Computed values

Compound, Space group, Case, observed, Functional, Remark, Result
AlGaIn2Se4, "P1, No. 1", -, -, r2SCAN meta-GGA, -, "average high-frequency dielectric constant 8.420; n_avg (long-wavelength limit, mean over directions) 2.902"
Mg2Zn2STeSe2, Pmm2, -, -, r2SCAN meta-GGA, -, "average high-frequency dielectric constant 5.405; n_avg (long-wavelength limit, mean over directions) 2.325"
Ag2ZnSiS4, I-4, -, -, r2SCAN+D3(BJ)-ATM, -, "average high-frequency dielectric constant 5.882; n_avg (long-wavelength limit, mean over directions) 2.425; ne − no -0.075"
AlGa4N3O3, "Pmm2, No. 25", -, -, GGA-PBEsol, -, "average high-frequency dielectric constant 4.451; n_avg (long-wavelength limit, mean over directions) 2.110"
Bi2CaMgRb2, "P-4m2, No. 115", -, -, r2SCAN+D3(BJ), doubtful, "average high-frequency dielectric constant 7.041; n_avg (long-wavelength limit, mean over directions) 2.654"
CdPb4S5, "I4, No. 79", -, -, GGA-PBEsol, doubtful, "average high-frequency dielectric constant 15.48; n_avg (long-wavelength limit, mean over directions) 3.935"
BiLaO6Sc2, "Cc, No. 9", -, -, GGA-PBEsol, -, "average high-frequency dielectric constant 5.541; n_avg (long-wavelength limit, mean over directions) 2.354"
SrCaBeP2, Cmc21, -, -, GGA-PBEsol, doubtful, "average high-frequency dielectric constant 9.460; orientation-averaged phonon thermal conductivity at 300 K 3.021 W m⁻¹ K⁻¹; orientation-averaged phonon thermal conductivity at 300 K for isotopically pure material 3.032 W m⁻¹ K⁻¹; n_avg (long-wavelength limit, mean over directions) 3.076"
lanthanum sesquioxide, "Pnma, No. 62", -, "La2O3 (P-3m1): electronic permittivity = 4 (from refractive index squared); La2O3 (phase not stated): refractive index = 1.88 (at 525 nm, approximate, for 500-550 nm)", r2SCAN meta-GGA, -, "average high-frequency dielectric constant 4.702; n_avg (long-wavelength limit, mean over directions) 2.168"
Cs2GaScO4, P2/m, -, -, DFT-LDA, -, "average high-frequency dielectric constant 4.753; n_avg (long-wavelength limit, mean over directions) 2.180"
CsRbK4Te2H2, I4/mmm, -1.5% uniaxial strain along [110], -, GGA-PBEsol, -, "average high-frequency dielectric constant 4.087; n_avg (long-wavelength limit, mean over directions) 2.022"
Ca4Po3Te, "Pm-3m, No. 221", biaxially strained by +2.4% in the (001) plane, -, AK13, -, "average high-frequency dielectric constant 5.888; n_avg (long-wavelength limit, mean over directions) 2.426"